Simulation summary

decomposition of adsorbed Al(C₂H₅)I₂ to adsorbed AlI₂ and adsorbed C₂H₅ on Al/Sc-terminated Al₃Sc(111)
functional: rev-vdW-DF2
remark: this method puts whole depositions too far uphill
reaction energy relative to isolated adsorbed species, without coadsorbate interactions: 0.46 eV

m-HfO₂ (-111) slab in vacuum (P21/c, 3 cation layers), bare slab, in-plane cell relaxed, areas from the unrelaxed cell
functional: one-shot HSE06 on r²SCAN+rVV10 orbitals and geometries
remark: not checked against measurements
surface energy σ (mean of both faces): 1.1 J/m^2
ΔE_tot w.r.t. the bulk P21/c phase: 492.5 meV per cation

InGaZnO₄ (amorphous, 6.9 surface OH per nm²), N atom (in C6H18N3Ti; bonded to 2 C and Ti, and to Ga of the surface) of the adsorbed product of the step O-H* + Ti(NMe2)4 → O-Ti(NMe2)3* + HNMe2, surface concentration Γ = 0.86 nm⁻²
functional: r²SCAN ΔSCF on r²SCAN+rVV10 geometries
remark: not checked against measurements; one small patch, and a learned potential made the glass; the surface is metastable, as it has a lower form; the product may have lower forms
N 1s XPS chemical shift vs. N bonded to 2 C and Ti in gas-phase Ti[N(CH3)2]4: 0.53 eV
initial-state part of the N 1s shift (relative to N bonded to 2 C and Ti in gaseous Ti(NMe2)4): 1.35 eV
final-state (screening) part of the N 1s shift (relative to N bonded to 2 C and Ti in gaseous Ti(NMe2)4): -0.82 eV

4H-carborundum (P6₃mc, No. 186), C–Sc defect pair (Cᵢ–Sc_{Si}), 4H polytype, charge state -2, point group Cs
functional: r²SCAN
length of the defect's C-C bond: 1.384 Å
net integrated spin magnetization: 1 μB

gas-phase reaction [Ge(OMe)2]2 → 2 Ge(OMe)2
functional: a collision-limit estimate on CCSD(T)//PBE0-D3(BJ)
remark: not checked against measurements
log10 of the upper-bound first-order rate constant (s⁻¹) in the high-pressure limit at 200 °C: 8.0
log10 of the upper-bound first-order rate constant (s⁻¹) in the high-pressure limit at 300 °C: 10.0
log10 of the upper-bound first-order rate constant (s⁻¹) in the high-pressure limit at 400 °C: 11.4

a 4-atom Rh cluster on Cu(100), unreacted with the surface
functional: PBEsol
remark: the same calculation in r2SCAN+rVV10 missed its lab check; a larger cell may hold a lower, longer shape
energy of the heaped or upright form less the flat-lying form: 2.08 eV

dissociative attachment process e + CHCl₂I → H⁻ + CCl₂I in the gas phase
functional: r²SCAN-D4//ωB97X-D3(BJ)
remark: not checked against measurements
minimum energy thermochemically required for the reaction at 0 K: 2.97 eV

bixbyite indium sesquioxide, Ni at the In position, charge -1, spin 1, on the In site with 6 O at a mean 2.18 Å, about S6 symmetry, nucleus: In with 6 O at 2.17 to 2.19 Å, 5.08 Å from the atom with the most spin, mean of 6 alike
functional: HSE06
NQCC of ¹¹⁵In: 152 MHz
EFG asymmetry parameter η: 0.01
Voronoi spin population of the atom: 0.000 electrons

non-crystalline In–Ga–Zn oxide with [In]:[Ga]:[Zn] = 1:1:2, O atom (bonded to 1 In and 2 Zn; to 2 In and 2 Zn without the defect; 3.20 Å from the defect) at an O vacancy (charge 0; the missing O was bonded to 1 In and 2 Zn; nearest metals In at 1.8 Å, Zn at 1.8 Å, Zn at 2.2 Å, Zn at 2.8 Å and In at 3.4 Å)
functional: r²SCAN
remark: not checked against measurements; a learned potential made the glass; with the core hole its sign may differ
initial-state contribution to the O 1s binding energy shift from the average over O atoms in the defect-free film: -0.21 eV
initial-state O 1s core-level binding energy shift relative to the same atom in the defect-free structure: -0.24 eV

Mo/V(110) (single adatom)
functional: PBEsol
distance to the closest V atom at the transition state for the easiest surface hop: 2.20 Å
adatom height at the transition state of the easiest hop, relative to the clean surface's outermost atom: 1.65 Å
Bader charge at the transition state for the most favourable hop: -0.40 e
magnitude of the adatom's Hirshfeld magnetic moment (spin only) at the easiest hop's transition state: 0.00 μB

reaction Co(iPr-amd)* + H* → Co* + HiPr-amd* on Al/Co-terminated CoAl(110), HiPr-amd: N,N'-diisopropylacetamidine, iPr-amd: N,N'-diisopropylacetamidinate
functional: r²SCAN+rVV10//rev-vdW-DF2
remark: the same calculation in rev-vdW-DF2 missed its lab check; the energy of spin polarization is rev-vdW-DF2's; the program warned about an electronic state; the saddle is only one stage's, and another may be higher; DFT didn't follow the whole path; the slab's lower magnetic state isn't used
E_act vs. separately adsorbed reactants: 1.85 eV

reaction Ru(PhEt)* → Ru* + PhEt* on Ru(10-15), PhEt: ethylbenzene
functional: optB88-vdW//rev-vdW-DF2
remark: this method puts whole depositions too far uphill
reaction energy relative to isolated adsorbed species, without coadsorbate interactions: 0.21 eV

the reaction Ir(C2H4)2(acac)(g) + 23/2 N2O(g) → Ir(s) + 2 C2H4(g) + 5 CO2(g) + 23/2 N2(g) + 7/2 H2O(g), acac: acetylacetonate
functional: rev-vdW-DF2
remark: this method missed its lab check, putting depositions too far uphill
reaction energy (electronic): -26.96 eV
Gibbs free energy change at 200 °C for gaseous reactants and products each at 1 bar: -34.44 eV
Gibbs free energy change at 300 °C for gaseous reactants and products each at 1 bar: -35.85 eV
Gibbs free energy change at 400 °C for gaseous reactants and products each at 1 bar: -37.28 eV

gas-phase ion-pair formation e⁻ + WOCl4(OMe2) → WOCl3(OMe2)⁺ + Cl⁻ + e⁻
functional: r²SCAN-D4//ωB97X-D3(BJ)
remark: not checked against measurements
minimum energy thermochemically required for the reaction at 0 K: 6.63 eV

α-quartz SiO2 (P3221), Re on Si's site, net spin 4 μB at charge -1 and 3 μB at charge -2, in a metastable form at charge -2
functional: HSE06
remark: the spin is unsure; such energies were too low in their lab check
vertical photoionisation energy for electron release from charge state -2: 3.41 eV
vertical emission energy for radiative hole capture at charge state -2: 4.41 eV

a-TiO₂ with an OH site density of 4.1 sites/nm², reaction O-H* + Ru(EtCp)2 → O-Ru(EtCp)* + EtCpH (Ru(EtCp)2 = bis(ethylcyclopentadienyl)ruthenium) at a full inhibitor layer of ethanol (bound by EtOH + OH* → C2H5O* + H2O; 4.1 per nm²), less one molecule per cell,, in-plane cell area 1.46 nm²
functional: rev-vdW-DF2//r²SCAN+rVV10
remark: not checked against measurements; one patch of a glass that a learned potential made; the separated products may be too high
reaction energy to the fully separated products, referenced to the separated reactants: 2.16 eV

gas-phase ion-pair formation e⁻ + RuMe → Ru⁺ + CH3⁻ + e⁻
functional: PBE0-D3(BJ)//ωB97X-D3(BJ)
remark: not checked against measurements; an atom's spin-orbit lowering may be too small
minimum energy thermochemically required for the reaction at 0 K: 9.61 eV

nickel monosilicide (Pnma, No. 62), vacancy-assisted Fe migration, Ni sublattice, paired with V_Ni, lattice parameters b < a < c
functional: r²SCAN
net atomic charge of Fe from Bader analysis, lowest-energy state: -0.48 e
μ(Fe) in the lowest-energy state: 0.0 μB
ground-state relaxation volume: -5.1 Å³
shortest Fe-Si distance in the lowest-energy state: 2.24 Å
shortest Fe-Ni distance in the lowest-energy state: 2.65 Å

otherwise H-covered Si(001)-2×1, reaction PH3(g) → PH2* + H* (dissociative adsorption; PH2 goes to the Si atom and H to the Ge atom) at the two atoms of one dimer (bare Si and bare Ge), 2.36 nm² cell
functional: r²SCAN+rVV10
remark: this method missed its lab check on barriers
Ea from the adsorbed state: 0.70 eV
transition state energy with respect to the isolated reactants: -0.48 eV
Ea,rev: 1.64 eV

scission of surface-bound Mo(CH₃)I₃ into surface-bound MoI₃ and CH₃ on Mo(110)
functional: optB88-vdW//rev-vdW-DF2
remark: the same calculation in rev-vdW-DF2 missed its lab check; DFT didn't follow the whole path; the saddle is mainly another motion than the bond's breaking; further bonds break past the saddle
intrinsic activation energy of the surface step, from the adsorbed reactant: 0.53 eV

hydrogenated amorphous silicon carbonitride (SiCN:H) with 39% H (modelled as Si36N22C28H54), reaction Si-N + NH3 → Si-NH2 + H-N of one molecule with one Si-N bond, at one 1.72 Å bond picked as typical, with the attacked Si bonded to 2 N and 2 C, and the leaving N to 3 Si at angles of 113° and 121° to the bond
functional: PBE0-D3(BJ) on r²SCAN+rVV10 geometries
remark: not checked against measurements; the glass is a bond-switching model
E(pre-reaction complex) − E(empty glass) − E(free molecule): -0.41 eV

gas-phase reaction InF3(OH2) → InF3 + H2O
functional: r²SCAN-D4//PBE0-D3(BJ)
remark: this method missed its lab check
bond strength as the dissociation enthalpy at T = 298 K: 97.9 kJ/mol

the 180° domain wall on (21-30) in wurtzite AlN, an IDB* with a kink every 2½ cells, whose step moves those kinks
functional: r²SCAN
remark: not checked against measurements
domain-wall energy: 278.4 mJ/m²
DW migration barrier (whole wall, one step): 201.0 mJ/m²
change in polarization across the domain wall: 269.3 μC/cm²

gaseous MnBr(CO)3, name: bromotricarbonylmanganese
functional: ωB97X-D3(BJ)
stockholder (Hirshfeld) charge on Mn: 0.10 e
stockholder (Hirshfeld) charge on Br: -0.18 e
Hirshfeld fragment charge of each CO ligand: 0.03 e